Relaxed structures from a DFT study of an O vacancy near the interface of amorphous ZrO2 on amorphous Al2O3

They can include metastable forms and reference structures, such as a clean host or a free molecule. Learned potentials proposed many of the starting structures, and made any amorphous part.

A reaction's end (Al52H2O157Zr40, charge +2), relaxed in r2SCAN:
251
Lattice="11 0 0 0 11 0 0 0 23.5601" pbc="T T T"
O 0.714 4.502 0.112
Zr 0.022 6.532 0.182
Zr 1.122 9.461 0.3
Zr 4.617 2.228 0.419
O 2.327 0.127 0.518
O 9.608 3.076 0.511
O 3.84 5.357 0.507
O 6.963 7.182 0.52
Zr 8.107 1.781 0.787
O 9.897 8.167 1.006
Zr 7.936 8.861 1.026
Zr 4.423 9.987 1.051
O 8.522 10.903 1.389
O 1.384 7.63 1.453
O 4.313 7.73 1.453
O 0.851 1.906 1.629
O 7.455 4.938 1.565
O 6.234 9.772 1.784
Zr 5.408 5.726 1.893
O 4.302 1.019 1.992
O 5.005 3.616 2.034
Zr 0.002 3.758 2.136
O 10.2 5.742 2.088
O 0.606 9.95 2.261
O 6.949 1.593 2.569
Zr 2.036 0.576 2.748
O 3.22 9.8 2.726
Zr 10.659 8.17 2.921
O 1.67 4.265 3.002
O 8.48 8.95 3.094
Zr 8.372 5.335 3.339
Zr 2.993 7.853 3.28
O 3.964 6.076 3.387
O 6.697 6.667 3.367
Zr 7.435 10.763 3.391
Zr 5.196 2.298 3.589
O 9.546 3.572 3.607
O 1.215 7.062 3.951
O 3.306 1.539 4.131
O 9.052 0.698 4.236
O 7.01 3.919 4.198
O 9.453 6.976 4.325
O 0.986 0.736 4.482
Zr 2.734 4.825 4.546
O 6.081 9.583 4.468
O 4.47 3.817 4.724
O 10.977 9.042 4.832
Zr 7.505 7.931 4.859
Zr 8.381 2.497 5.039
O 6.497 1.472 5.187
O 3.465 8.258 5.247
Zr 10.416 10.823 5.53
O 1.76 3.338 5.639
O 7.589 5.996 5.716
O 8.551 9.568 5.715
Zr 0.115 7.148 5.773
Zr 5.944 4.69 5.944
Zr 2.373 1.384 5.98
O 1.706 5.831 6.07
Zr 4.839 9.445 6.142
O 10.076 1.974 6.295
O 4.204 0.409 6.362
O 10.252 5.375 6.426
O 4.263 5.826 6.427
O 6.499 8.28 6.64
O 7.761 3.522 6.714
O 1.383 10.818 6.792
O 4.945 3.226 7.185
Zr 0.744 4.134 7.216
O 1.074 8.052 7.344
Zr 2.97 6.907 7.444
Zr 5.843 1.38 7.461
Zr 8.507 5.346 7.579
Zr 7.928 9.518 7.646
O 10.014 10.431 7.589
O 7.852 0.756 7.66
O 1.624 2.336 7.947
O 9.043 7.536 7.879
O 6.443 5.356 7.99
O 3.746 8.735 7.951
O 5.892 10.295 7.969
Zr 9.6 1.581 8.257
O 10.035 3.753 8.427
Zr 0.822 9.836 8.431
O 1.555 5.565 8.527
O 4.16 1.042 9.021
Zr 5.135 4.234 8.958
O 6.27 2.5 9.235
O 3.952 6.163 9.375
Zr 4.38 10.009 9.502
O 0.06 0.706 9.55
O 8.63 5.623 9.616
O 3.262 3.63 9.739
O 8.614 9.484 9.653
Zr 2.23 1.693 9.814
O 2.272 10.518 9.764
Zr 9.532 7.479 9.947
O 8.996 2.163 10.124
O 0.399 8.493 10.093
O 5.9 8.508 10.199
Zr 2.153 5.167 10.387
O 0.895 3.608 10.618
Zr 9.601 4.071 10.616
O 5.786 10.928 10.836
Zr 5.54 1.903 11.039
O 5.529 4.197 11.039
Zr 4.738 7.1 11.013
O 3.446 8.68 11.036
O 10.723 5.999 11.072
Zr 7.383 9.681 11.246
Zr 10.165 0.915 11.473
O 3.641 1.639 11.508
O 8.519 7.851 11.617
O 1.245 1.417 11.843
Zr 1.494 9.015 11.772
O 8.196 0.438 11.96
O 3.115 6.106 12.011
O 8.254 4.432 12.125
O 6.279 6.541 12.242
O 10.184 2.795 12.281
Al 6.552 4.768 12.305
O 10.886 10.113 12.321
Al 0.891 3.191 12.394
H 4.588 9.483 12.702
H 4.85 10.178 12.742
Al 10.774 6.251 12.85
O 6.384 2.179 12.893
Al 2.698 1.285 12.989
O 1.075 7.487 13.035
O 0.734 4.813 13.204
Al 7.634 7.355 13.159
O 7.119 9.117 13.211
O 2.123 10.447 13.369
Al 8.069 1.403 13.521
O 2.239 2.966 13.55
O 9.137 6.29 13.679
Al 2.752 6.589 13.768
O 9.797 0.79 13.852
O 4.128 0.778 13.98
O 6.641 4.639 14.064
O 3.512 8.197 14.104
Al 0.273 10.719 14.085
Al 8.419 4.58 14.191
Al 5.576 1.624 14.408
O 8.622 2.847 14.472
O 4.389 5.886 14.535
Al 3.584 10.031 14.459
O 6.97 0.523 14.684
Al 6.862 9.751 14.85
Al 1.531 4.104 14.86
O 6.787 7.309 14.907
O 0.875 1.216 15.029
Al 10.211 2.153 15.088
Al 4.909 7.559 15.137
O 1.972 5.844 15.242
Al 5.401 4.674 15.304
O 5.177 9.494 15.376
O 10.794 9.664 15.401
O 10.815 3.864 15.468
O 5.207 2.895 15.573
O 8.202 9.211 15.858
O 8.424 5.228 15.977
O 2.98 10.708 15.987
Al 8.19 7.344 16.106
Al 2.183 1.312 16.228
O 2.363 3.176 16.173
O 9.966 7.108 16.376
O 9.645 1.242 16.498
Al 10.225 5.211 16.618
Al 9.309 10.442 16.564
Al 0.049 8.475 16.691
O 4.316 7.351 16.797
Al 2.247 6.267 16.989
O 5.835 4.942 17.055
Al 4.296 10.308 17.202
Al 5.478 2.423 17.323
O 1.62 7.937 17.344
O 5.245 0.75 17.367
O 7.221 2.871 17.538
Al 7.617 4.684 17.512
O 0.694 5.533 17.543
Al 8.502 1.69 17.74
O 7.349 7.157 17.675
O 7.998 0.014 17.792
O 10.335 9.707 17.823
O 2.443 1.526 17.937
Al 2.504 3.376 17.962
Al 5.598 7.616 17.967
O 9.552 4.379 18.104
O 3.16 5.181 18.063
O 5.529 9.349 18.161
O 2.967 10.069 18.44
O 4.366 3.161 18.565
Al 4.862 4.981 18.619
Al 2.106 8.658 18.894
Al 6.881 10.236 18.87
O 1.126 3.556 19.121
Al 0.115 5.065 19.225
O 9.125 2.053 19.317
O 7.589 5.125 19.262
O 5.283 6.589 19.336
Al 8.012 6.961 19.441
Al 10.659 10.378 19.432
Al 2.632 0.513 19.466
O 9.743 6.836 19.65
O 7.666 8.85 19.659
O 0.811 0.637 19.751
Al 8.782 3.831 19.769
O 0.651 8.985 19.855
O 6.658 0.422 20.247
O 1.094 6.221 20.233
O 3.014 7.913 20.185
Al 0.93 2.323 20.375
O 5.297 4.422 20.421
O 2.691 2.017 20.47
Al 3.926 3.217 20.583
Al 10.987 7.551 20.622
O 9.403 10.769 20.575
Al 8.229 1.265 20.693
O 10.226 4.219 20.733
O 3.694 10.653 20.79
O 7.79 3.017 21.026
Al 2.669 6.308 21.03
Al 5.74 6.061 21.115
O 7.266 6.971 21.154
Al 5.246 0.289 21.44
O 2.948 4.535 21.365
Al 7.219 8.707 21.356
Al 3.941 8.903 21.356
O 5.015 2.217 21.599
O 5.636 9.372 21.653
Al 6.34 3.444 21.821
O 4.364 6.941 21.899
O 0.407 2.398 22.092
O 0.084 8.072 22.329
Al 9.47 10.613 22.328
O 8.412 1.002 22.476
Al 10.318 3.845 22.539
O 6.389 5.054 22.533
O 8.337 9.278 22.588
O 2.01 6.393 22.756
O 9.391 5.497 22.932
O 0.026 10.941 23.047
Al 2.49 4.539 23.134
O 3.138 8.882 23.053
O 5.103 0.332 23.233
O 2.742 2.764 23.441
Al 1.255 1.516 23.453
O 6.549 2.707 23.497
Al 7.719 5.689 23.488
Al 3.512 7.081 23.527

A reaction's end (Al52H2O157Zr40, charge +2), relaxed in r2SCAN:
251
Lattice="11 0 0 0 11 0 0 0 23.5601" pbc="T T T"
Al 3.338 7.104 0.028
O 0.768 4.479 0.108
Zr 0.082 6.529 0.106
Zr 1.188 9.446 0.345
Zr 4.658 2.25 0.396
O 2.388 0.136 0.529
O 9.678 3.077 0.485
O 3.767 5.375 0.513
O 7.175 7.255 0.462
Zr 8.178 1.819 0.78
Zr 4.58 9.961 0.97
O 10.18 8.223 1.073
Zr 8.146 8.864 1.116
O 1.734 7.54 1.2
O 4.473 7.723 1.346
O 8.664 10.955 1.444
O 7.527 4.951 1.48
O 0.914 1.88 1.633
O 6.39 9.782 1.746
Zr 5.432 5.74 1.811
O 4.431 1.074 1.976
O 5.083 3.661 1.961
Zr 0.1 3.743 2.143
O 10.348 5.792 2.075
O 0.865 9.78 2.36
O 7.093 1.692 2.586
O 3.442 9.851 2.624
Zr 2.162 0.541 2.717
Zr 10.878 7.888 3.031
Zr 3.174 7.873 3.143
O 1.671 4.148 3.184
O 8.608 8.982 3.176
Zr 8.384 5.294 3.264
O 6.811 6.684 3.303
Zr 7.547 10.841 3.345
O 4.111 6.074 3.359
O 9.566 3.513 3.522
Zr 5.252 2.403 3.562
O 1.541 6.88 3.704
O 3.367 1.551 4.098
O 7.065 3.989 4.227
O 9.489 6.871 4.312
O 9.075 0.557 4.548
O 1.078 0.712 4.487
O 6.326 9.671 4.514
Zr 2.671 5.067 4.626
O 4.457 3.898 4.659
Zr 7.545 7.934 4.845
O 0.235 8.833 4.864
O 3.662 8.416 5.013
O 6.542 1.515 5.111
Zr 8.46 2.532 5.093
Zr 10.674 10.62 5.515
Zr 2.507 1.424 5.941
O 1.998 3.419 5.85
O 7.417 6.101 5.862
O 9.007 8.997 5.949
Zr 5.812 4.771 5.958
O 1.384 5.982 6.089
Zr 4.876 9.482 6.105
O 4.323 0.453 6.247
Zr 10.564 7.231 6.215
O 10.152 2.373 6.309
O 9.954 5.239 6.33
O 4.009 5.877 6.386
O 7.51 3.442 6.725
O 6.585 8.476 6.685
O 1.452 10.888 6.832
O 4.824 3.203 7.143
Zr 0.525 4.136 7.076
Zr 6.014 1.538 7.245
O 8.03 0.869 7.452
O 0.977 8.12 7.483
Zr 2.735 6.875 7.61
Zr 7.973 9.773 7.588
O 10.107 10.525 7.598
Zr 8.323 5.255 7.701
O 3.719 8.78 7.843
O 9.301 7.231 7.908
O 6.27 5.264 8.038
O 5.928 10.535 7.978
O 1.03 2.383 8.138
Zr 9.893 1.666 8.268
O 9.806 3.879 8.508
O 1.367 5.463 8.486
Zr 0.898 9.85 8.531
O 3.618 1.02 8.77
Zr 4.968 4.077 8.999
O 6.101 2.297 9.242
O 3.97 5.98 9.318
Zr 4.337 10.162 9.291
O 8.271 9.352 9.523
O 0.138 0.602 9.694
O 3.044 3.671 9.698
Zr 2.126 1.834 9.839
O 8.401 5.62 9.755
Zr 9.376 7.463 10.004
O 2.338 10.18 10.032
O 9.092 2.092 10.107
O 10.982 8.777 10.115
O 2.266 7.435 10.171
O 5.551 8.574 10.203
Zr 1.99 5.361 10.394
Zr 9.534 4.075 10.646
O 0.703 3.773 10.713
O 5.48 10.921 10.9
Zr 4.472 7.08 10.972
O 5.539 4.062 11.055
O 10.587 6.122 11.123
Zr 5.682 1.913 11.241
Zr 7.122 9.687 11.214
Zr 10.15 0.86 11.542
O 3.731 1.809 11.472
Zr 1.495 8.84 11.558
O 8.355 7.977 11.655
H 3.564 8.578 11.734
O 8.036 0.454 11.904
O 1.282 1.515 11.854
O 8.187 4.388 12.181
O 3.154 5.93 12.161
O 6.145 6.569 12.154
H 3.454 10.372 12.191
O 10.113 2.694 12.346
Al 6.483 4.836 12.277
Al 0.796 3.245 12.427
O 0.09 10.145 12.5
O 2.688 10.392 12.793
Al 2.783 1.485 12.931
Al 10.69 6.308 12.916
O 6.301 2.13 13.135
O 1.085 7.441 13.055
Al 7.46 7.388 13.14
O 6.829 9.149 13.172
O 0.496 4.801 13.291
O 2.199 3.083 13.541
Al 7.935 1.395 13.576
O 9.01 6.36 13.676
Al 2.729 6.604 13.806
O 9.61 0.722 13.891
O 6.59 4.748 14.039
O 4.042 0.837 14.069
Al 8.352 4.587 14.153
O 3.461 8.221 14.196
Al 10.998 10.682 14.185
Al 3.581 10.021 14.431
O 8.557 2.854 14.507
O 4.344 5.952 14.668
O 6.98 0.452 14.782
Al 5.502 1.493 14.774
O 0.838 1.139 14.906
Al 1.46 4.109 14.876
O 6.72 7.385 14.921
Al 6.826 9.693 14.863
Al 10.13 2.148 15.08
Al 4.848 7.598 15.214
Al 5.406 4.752 15.322
O 1.918 5.824 15.253
O 5.126 9.541 15.401
O 10.776 3.798 15.523
O 10.723 9.618 15.489
O 5.179 3.032 15.587
O 8.187 9.179 15.852
O 2.819 10.591 15.906
O 8.379 5.235 15.972
O 2.293 3.118 16.147
Al 8.17 7.307 16.095
Al 2.151 1.256 16.16
O 9.949 7.061 16.383
O 9.654 1.204 16.512
Al 10.185 5.17 16.616
Al 9.25 10.405 16.616
O 5.124 0.856 16.77
Al 0.002 8.423 16.763
O 4.354 7.488 16.901
Al 2.178 6.219 16.995
O 5.867 4.982 17.088
Al 4.31 10.285 17.066
Al 5.451 2.48 17.279
O 1.599 7.897 17.346
Al 7.624 4.649 17.526
O 0.659 5.476 17.537
O 7.197 2.837 17.554
O 7.374 7.223 17.706
O 7.974 0.024 17.821
Al 8.518 1.695 17.755
O 2.494 1.469 17.877
Al 2.518 3.32 17.923
O 10.264 9.653 17.878
O 3.179 5.158 18.012
Al 5.651 7.727 18.039
O 9.516 4.306 18.071
O 5.605 9.498 18.153
O 3.042 10.053 18.372
O 4.38 3.14 18.56
Al 4.882 5.032 18.616
Al 2.183 8.641 18.849
Al 6.99 10.195 18.977
O 1.156 3.509 19.093
Al 0.161 5.025 19.225
O 9.141 2.047 19.33
O 7.623 5.127 19.265
Al 2.681 0.473 19.428
O 5.33 6.633 19.366
Al 10.703 10.351 19.443
Al 8.037 6.938 19.47
O 9.775 6.824 19.632
O 0.861 0.611 19.718
Al 8.814 3.832 19.773
O 7.679 8.798 19.769
O 0.729 8.975 19.817
O 1.163 6.223 20.127
O 3.085 7.906 20.139
O 6.705 0.436 20.262
O 2.751 1.979 20.424
Al 0.994 2.284 20.36
O 5.338 4.437 20.391
Al 3.975 3.2 20.536
Al 0.048 7.536 20.571
O 9.444 10.761 20.571
Al 8.276 1.278 20.722
O 10.277 4.221 20.707
O 3.77 10.619 20.738
Al 2.724 6.295 20.97
O 7.844 3.042 21.055
Al 5.729 6.068 21.149
O 7.315 6.904 21.225
O 2.989 4.507 21.297
Al 5.284 0.287 21.426
Al 3.991 8.863 21.361
Al 7.271 8.64 21.495
O 5.065 2.222 21.558
O 5.686 9.349 21.712
Al 6.372 3.452 21.822
O 4.345 6.936 21.915
O 0.457 2.383 22.064
O 0.082 8.054 22.271
Al 9.548 10.612 22.325
O 8.483 0.995 22.482
Al 10.379 3.832 22.525
O 6.344 5.054 22.582
O 1.979 6.331 22.614
O 8.439 9.281 22.645
O 9.453 5.481 22.889
O 3.156 8.908 23.012
Al 2.514 4.521 23.07
O 0.097 10.937 23.052
O 5.163 0.366 23.199
Al 1.299 1.498 23.448
O 2.778 2.751 23.395
Al 7.771 5.722 23.4
O 6.602 2.69 23.47

A reaction's end (Al52H2O157Zr40, charge +2), relaxed in r2SCAN:
251
Lattice="11 0 0 0 11 0 0 0 23.5601" pbc="T T T"
O 0.742 4.462 0.09
Zr 0.056 6.505 0.095
Al 3.325 7.092 0.056
Zr 1.154 9.432 0.32
Zr 4.645 2.227 0.403
O 2.379 0.109 0.54
O 9.659 3.054 0.49
O 3.754 5.37 0.542
O 7.106 7.215 0.481
Zr 8.155 1.797 0.786
Zr 4.513 9.956 1
O 10.093 8.175 1.078
Zr 8.092 8.83 1.106
O 1.61 7.541 1.215
O 4.418 7.722 1.402
O 8.597 10.925 1.441
O 7.531 4.933 1.505
O 0.891 1.858 1.623
Zr 5.448 5.714 1.801
O 6.326 9.751 1.762
O 4.396 1.046 1.986
O 5.069 3.636 1.976
Zr 0.07 3.718 2.118
O 10.345 5.753 2.075
O 0.802 9.807 2.319
O 7.08 1.678 2.638
Zr 2.124 0.532 2.724
O 3.409 9.831 2.724
O 1.719 4.17 3.035
Zr 10.948 7.884 2.971
O 8.542 8.992 3.181
Zr 8.408 5.307 3.288
O 6.833 6.694 3.288
Zr 3.286 7.878 3.311
Zr 7.481 10.794 3.329
O 4.201 6.068 3.418
O 9.56 3.5 3.541
Zr 5.216 2.36 3.586
O 1.631 6.891 3.687
O 3.354 1.494 4.135
O 7.051 3.972 4.215
O 9.542 6.892 4.276
O 0.999 0.753 4.45
Zr 2.67 5.01 4.531
O 6.236 9.655 4.541
O 8.983 0.538 4.563
O 4.441 3.857 4.669
Zr 7.548 7.934 4.835
O 0.248 8.845 4.807
Zr 8.414 2.509 5.08
O 6.443 1.575 5.234
O 3.613 8.289 5.298
Zr 10.624 10.623 5.468
O 1.885 3.434 5.678
O 7.522 6.069 5.773
Zr 5.875 4.73 5.903
O 9.006 9.009 5.925
Zr 2.4 1.44 5.954
O 1.445 5.984 6.031
Zr 10.621 7.26 6.168
Zr 4.906 9.525 6.226
O 10.148 2.301 6.312
O 10.059 5.251 6.335
O 4.206 0.472 6.426
O 4.087 5.809 6.373
O 7.623 3.508 6.732
O 6.613 8.429 6.693
O 1.417 10.836 6.754
Zr 0.631 4.16 7.093
O 4.868 3.286 7.175
Zr 5.891 1.516 7.413
Zr 2.848 6.985 7.358
O 1.028 8.17 7.411
O 7.948 0.844 7.545
O 10.069 10.551 7.539
Zr 8.414 5.27 7.644
Zr 7.995 9.708 7.62
O 9.373 7.278 7.876
O 3.782 8.786 7.945
O 1.464 2.343 7.966
O 6.348 5.43 7.966
O 5.95 10.436 8.001
Zr 9.725 1.664 8.22
O 9.967 3.844 8.487
O 1.452 5.606 8.477
Zr 0.859 9.918 8.487
Zr 5.064 4.291 8.945
O 4.209 1.159 9.09
O 6.303 2.61 9.206
O 3.872 6.223 9.351
O 8.556 9.365 9.54
Zr 4.396 10.083 9.5
O 0.061 0.686 9.582
O 3.191 3.697 9.679
O 8.52 5.638 9.691
O 2.325 10.616 9.712
Zr 2.219 1.779 9.818
Zr 9.566 7.422 9.979
O 9.023 2.145 10.094
O 0.409 8.532 10.124
O 5.861 8.547 10.206
Zr 2.07 5.236 10.324
O 0.874 3.635 10.629
Zr 9.555 4.06 10.632
O 5.789 10.956 10.864
Zr 5.518 1.942 10.981
O 5.459 4.233 11.031
Zr 4.679 7.136 10.991
O 3.414 8.744 11.017
O 10.719 6.003 11.09
Zr 7.368 9.669 11.227
Zr 10.173 0.921 11.483
O 3.631 1.736 11.521
O 8.536 7.877 11.627
O 1.243 1.441 11.84
Zr 1.49 8.99 11.839
O 8.211 0.406 11.932
O 3.044 6.167 11.986
O 8.205 4.415 12.131
O 6.249 6.566 12.211
O 10.165 2.806 12.28
Al 6.505 4.792 12.287
O 10.89 10.12 12.331
Al 0.877 3.215 12.399
H 4.577 9.496 12.71
H 4.83 10.196 12.739
O 6.379 2.171 12.855
Al 10.747 6.248 12.886
Al 2.695 1.313 12.985
Al 7.605 7.359 13.149
O 1.028 7.489 13.097
O 0.701 4.817 13.229
O 7.078 9.12 13.183
O 2.116 10.463 13.367
Al 8.054 1.402 13.495
O 2.213 2.975 13.565
O 9.1 6.281 13.667
O 9.79 0.799 13.839
Al 2.737 6.586 13.776
O 4.115 0.79 13.975
O 6.607 4.654 14.046
O 3.493 8.204 14.095
Al 0.265 10.727 14.095
Al 8.38 4.57 14.174
Al 5.572 1.635 14.381
O 8.598 2.842 14.465
O 4.375 5.9 14.526
Al 3.577 10.042 14.451
O 6.959 0.521 14.656
Al 6.853 9.754 14.834
Al 1.516 4.091 14.877
O 6.777 7.313 14.896
O 0.857 1.21 15.052
Al 10.187 2.146 15.095
Al 4.9 7.568 15.135
O 1.972 5.827 15.245
Al 5.386 4.686 15.3
O 5.17 9.496 15.369
O 10.786 9.654 15.395
O 5.202 2.909 15.548
O 10.803 3.843 15.475
O 8.196 9.204 15.834
O 8.412 5.219 15.966
O 2.97 10.692 15.98
Al 8.182 7.335 16.102
Al 2.186 1.298 16.231
O 2.366 3.164 16.178
O 9.964 7.094 16.359
O 9.608 1.218 16.488
Al 10.215 5.196 16.608
Al 9.303 10.418 16.563
Al 0.052 8.459 16.679
O 4.339 7.36 16.802
Al 2.238 6.243 16.992
O 5.842 4.936 17.051
Al 4.318 10.294 17.178
O 5.234 0.755 17.292
Al 5.474 2.422 17.292
O 1.624 7.917 17.326
O 7.216 2.849 17.52
Al 7.625 4.652 17.5
O 0.693 5.502 17.524
Al 8.476 1.652 17.744
O 7.358 7.169 17.682
O 10.336 9.685 17.816
O 8.002 10.967 17.816
O 2.475 1.51 17.936
Al 2.529 3.358 17.961
Al 5.611 7.622 17.98
O 9.556 4.349 18.088
O 3.18 5.174 18.06
O 5.559 9.357 18.171
O 2.993 10.047 18.419
O 4.39 3.156 18.569
Al 4.89 4.98 18.625
Al 2.133 8.636 18.872
Al 6.924 10.179 18.925
O 1.152 3.528 19.111
Al 0.133 5.029 19.205
O 7.597 5.099 19.245
O 9.106 2.035 19.312
O 5.311 6.586 19.354
Al 10.684 10.358 19.42
Al 2.669 0.479 19.457
Al 8.004 6.925 19.461
O 9.738 6.807 19.639
O 0.842 0.611 19.736
O 7.663 8.792 19.738
Al 8.799 3.815 19.761
O 0.677 8.964 19.826
O 1.122 6.212 20.156
O 3.05 7.892 20.153
O 6.688 0.398 20.264
Al 0.976 2.291 20.363
O 5.341 4.411 20.429
O 2.733 1.98 20.462
Al 3.969 3.186 20.558
Al 0.003 7.526 20.576
O 9.429 10.751 20.566
Al 8.252 1.254 20.711
O 10.257 4.195 20.708
O 3.741 10.609 20.775
Al 2.694 6.283 20.98
O 7.833 3.025 21.06
Al 5.705 6.053 21.163
O 7.283 6.896 21.214
O 2.983 4.502 21.319
Al 5.275 0.259 21.438
Al 3.97 8.846 21.368
Al 7.25 8.642 21.455
O 5.054 2.199 21.586
O 5.664 9.332 21.71
Al 6.362 3.439 21.827
O 4.327 6.928 21.927
O 0.44 2.365 22.071
O 0.053 8.049 22.279
Al 9.521 10.592 22.317
O 8.458 0.978 22.486
Al 10.352 3.808 22.513
O 6.325 5.038 22.607
O 1.97 6.327 22.64
O 8.403 9.259 22.642
O 9.421 5.457 22.889
O 3.134 8.885 23.038
Al 2.501 4.51 23.087
O 0.068 10.927 23.051
O 5.15 0.335 23.223
Al 1.288 1.482 23.442
O 2.767 2.738 23.412
Al 7.753 5.697 23.419
O 6.59 2.678 23.489
